First-principles data

When an unsupported 1.07-nm-thick nanosheet with (0001) faces, made of Ru (P63/mmc) (slab of 5 atomic layers, ordered O adlayer (7.9 atoms/nm²) on the top surface) is calculated with r²SCAN, the density of states at the Fermi level (per atom of the conductor) is 0.896 states/(eV atom).

When a free-standing [100] NW (diameter 1.27 nm) of Al (Fm-3m) (32 atoms/cell) is calculated with RPBE on rescaled r2SCAN geometries, the density of states at the Fermi level is 0.624 states/(eV atom).

We ran LDA on PBEsol geometries on randomly distributed C interstitials in Ti (P63/mmc) (c = 6.2/100 per lattice site) and found that its density of states at the Fermi level is 0.85 states/(eV atom).

We ran LDA on PBEsol geometries on randomly distributed substitutional S on N sites in NTa2 (P-3m1) (defect-to-lattice-site ratio 12.1:100, corresponding to 36% of the nitrogen positions) and found that its density of states at the Fermi level is 0.50 states/(eV atom).

When an unsupported 0.62-nm-thick nanosheet with (111) faces, made of NiSi2 (Fm-3m) (6-atomic-layer slab, Si-terminated on both sides, unrelaxed spacing of 0.78 Å to the subsurface Ni layer, ordered O adlayer of 8 atoms/nm² on the top surface) is calculated with RPBE on rescaled r2SCAN geometries, the density of states at the Fermi level (per atom of the conductor) is 0.331 states/(eV atom).

We ran RPBE on rescaled r2SCAN geometries on an unsupported 1.06-nm-thick nanosheet with (110) faces, made of AlIr (Pm-3m) (slab of 5 atomic layers, ordered H adlayer (7.9 atoms/nm²) on the top surface) and found that its density of states at the Fermi level (per atom of the conductor) is 0.255 states/(eV atom).

When an unsupported 3.07-nm-thick nanosheet with (111) faces, made of CoSi2 (Fm-3m) (30-atomic-layer slab, Si-terminated on both sides, unrelaxed spacing of 0.77 Å to the subsurface Co layer, ordered H adlayer of 8.2 atoms/nm² on the top surface) is calculated with RPBE on rescaled r2SCAN geometries, the density of states at the Fermi level (per atom of the conductor) is 0.387 states/(eV atom).

When randomly distributed substitutional Ge on Si sites in MoSi2 (I4/mmm) (defect-to-lattice-site ratio 3.2:100, corresponding to 5% of the silicon positions) is calculated with LDA on PBEsol geometries, the density of states at the Fermi level is 0.088 states/(eV atom).

We ran RPBE on rescaled r2SCAN geometries on a free-standing [111] NW (diameter 0.63 nm) of NTi (Fm-3m) (24 atoms per unit cell, composition Ti12N12) and found that its density of states at the Fermi level is 0.590 states/(eV atom).

When an unsupported 0.74-nm-thick nanosheet with (111) faces, made of AlNi (Pm-3m) (9 atomic layers thick, Al-terminated top and bottom, top side covered with 7.1 ordered N adatoms per nm²) is calculated with RPBE on rescaled r2SCAN geometries, the density of states at the Fermi level (per atom of the conductor) is 0.799 states/(eV atom).

We ran r²SCAN on a free-standing 0.8 nm diameter [100] nanowire of Mo2N (I41/amd) (18 atoms per repeat, as Mo12N6) (remark: partly reconstructed from the ideal cut) and found that its density of states at the Fermi level is 0.495 states/(eV atom).

When randomly placed Si vacancies in YSi (Cmcm) (6.2 per 100 lattice sites, or 12% of the Si sites) is calculated with GGA-PBEsol (remark: run without spin, though such a defect may be magnetic), the density of states at the Fermi level is 0.69 states/(eV atom).

When randomly placed Al atoms on Ru sites in RuAl (Pm-3m) (6.1 per 100 lattice sites, or 12% of the Ru sites) is calculated with LDA on PBEsol geometries, the density of states at the Fermi level is 0.55 states/(eV atom).

When an unsupported 0.72-nm-thick nanosheet with (110) faces, made of Al3Sc (Pm-3m) (5 atomic layers thick, Al-terminated top and bottom, top side covered with 4.2 ordered N adatoms per nm²) is calculated with PBEsol on rescaled r2SCAN geometries, the density of states at the Fermi level (per atom of the conductor) is 0.654 states/(eV atom).

When an unsupported 1.88-nm-thick nanosheet with (110) faces, made of Nb (Im-3m) (thickness of 8 atomic planes) is calculated with RPBE on rescaled r2SCAN geometries, the density of states at the Fermi level is 1.43 states/(eV atom).

We ran LDA on PBEsol geometries on randomly distributed substitutional Au on Al sites in AlAu (P21/m) (defect-to-lattice-site ratio 6.0:100, corresponding to 12% of the aluminum positions) (remark: the perfect host distorts too; a cell changed shape, which a film might not allow) and found that its density of states at the Fermi level is 0.22 states/(eV atom).